{"formula": "PdNiGeSi", "sg": "Pmn21", "case": "(100) surface, 6.9 Å film", "xc": "SevenNet-0 (machine-learned potential)", "surface energy per unit area [J/m2]": 0.90}
{"formula": "InPt₄Sb(010) surface", "sg": "C2/m", "case": "5.9 Å film", "xc": "r²SCAN", "remark": "doubtful: it includes the strain energy of another functional's geometry", "surface energy per unit area [J/m2]": 1.45}
{"formula": "FeCl₂(100) surface", "sg": "P4₂/mnm", "case": "5.9 Å film", "xc": "GGA-PBE", "remark": "not the ground state", "surface energy per unit area [J/m2]": 0.01}
{"formula": "ordered NiGe₀.₅Si₀.₅(010) surface", "sg": "P2₁/m", "case": "5.1 Å film", "xc": "SevenNet-l3i5 (machine-learned potential)", "surface energy per unit area [J/m2]": 1.31}
{"formula": "Zr₂Au(001) surface", "sg": "I4/mmm", "case": "22.8 Å film", "xc": "GGA-PBE", "remark": "doubtful: it includes the strain energy of another functional's geometry", "surface energy per unit area [J/m2]": 2.13}
{"formula": "L12 Ag₃Au(111) surface", "case": "9.4 Å film", "xc": "PBEsol+D3(BJ)", "remark": "doubtful: it includes the strain energy of another functional's geometry", "surface energy per unit area [J/m2]": 1.75}
{"formula": "Ta2S5", "sg": "Pmmn", "case": "(010) surface, 14.6 Å film", "xc": "PW91", "remark": "doubtful: it includes the strain energy of another functional's geometry", "surface energy per unit area [J/m2]": 0.47}
{"formula": "KMgAs", "sg": "P4/nmm", "case": "(100) surface, 9.2 Å film", "xc": "RPBE", "remark": "doubtful: it includes the strain energy of another functional's geometry", "surface energy per unit area [J/m2]": 0.49}
{"formula": "TiMoC₂(112̄0) surface", "sg": "P6̄m2", "case": "3.6 Å film", "xc": "RPBE", "remark": "doubtful: it includes the strain energy of another functional's geometry", "surface energy per unit area [J/m2]": 1.92}
{"formula": "rock-salt TiN(001) surface", "case": "12.8 Å film", "xc": "GGA-PBE", "surface energy per unit area [J/m2]": 1.23}
{"formula": "PdCo₃(100) surface", "sg": "Imm2", "case": "5.1 Å film", "xc": "GGA-PBEsol", "surface energy per unit area [J/m2]": 2.50}
{"formula": "Al₂Mg(0001) surface", "sg": "P3̄m1", "case": "7.2 Å film", "xc": "EAM (force field)", "surface energy per unit area [J/m2]": 0.62}
{"formula": "Cd₂LaCa(110) surface", "sg": "Fm3̄m", "case": "8.1 Å film", "xc": "GGA-PBE", "remark": "doubtful: it includes the strain energy of another functional's geometry", "surface energy per unit area [J/m2]": 0.73}
{"formula": "alpha-cristobalite SiO₂(001) surface", "case": "7.1 Å film", "xc": "RPBE", "remark": "doubtful: it includes the strain energy of another functional's geometry", "surface energy per unit area [J/m2]": 1.81, "expt.": "SiO2 (amorphous): mean surface energy = 0.26 J/m² (296 K, total surface energy (enthalpy), heat of solution)"}
{"formula": "NbTi₂CN₂(001) surface", "sg": "Immm", "case": "13.7 Å film", "xc": "GGA-PBEsol", "surface energy per unit area [J/m2]": 2.69}
{"formula": "L12 NiAu3", "sg": "Pm-3m", "case": "(111) surface, 9.1 Å film", "xc": "PET-OMAD-S (machine-learned potential)", "surface energy per unit area [J/m2]": 1.16}
{"formula": "Hf₆CN₅(100) surface", "sg": "C2/m", "case": "20.3 Å film", "xc": "PET-OMat-S (machine-learned potential)", "surface energy per unit area [J/m2]": 1.03}
{"formula": "BiZnK(100) surface", "sg": "P4/nmm", "case": "9.4 Å film", "xc": "MACE-MPA-0 (machine-learned potential)", "surface energy per unit area [J/m2]": 0.27}
{"formula": "orthorhombic NiGe", "sg": "Pnma", "case": "(001) surface, 11.5 Å film", "xc": "LDA", "remark": "doubtful: it includes the strain energy of another functional's geometry", "surface energy per unit area [J/m2]": 1.78}
{"formula": "2H-CoAgO₂(112̄0) surface", "sg": "P6₃/mmc", "case": "7.1 Å film", "xc": "LDA", "remark": "doubtful: it includes the strain energy of another functional's geometry", "surface energy per unit area [J/m2]": 1.89}
{"formula": "GaAlP2", "sg": "Pmc21", "case": "(010) surface, 6.7 Å film", "xc": "revPBE+D3(BJ)", "remark": "doubtful: it includes the strain energy of another functional's geometry", "surface energy per unit area [J/m2]": 1.20}
{"formula": "AlTi(100) surface", "sg": "P4/nmm", "case": "5.6 Å film", "xc": "PET-OMat-S (machine-learned potential)", "surface energy per unit area [J/m2]": 1.42}
{"formula": "NbTaAsP(010) surface", "sg": "Imm2", "case": "3.4 Å film", "xc": "LDA", "remark": "doubtful: it includes the strain energy of another functional's geometry", "surface energy per unit area [J/m2]": 2.23}
{"formula": "NiHfSi(110) surface", "sg": "F4̄3m", "case": "10.1 Å film", "xc": "PET-OMat-S (machine-learned potential)", "surface energy per unit area [J/m2]": 2.23}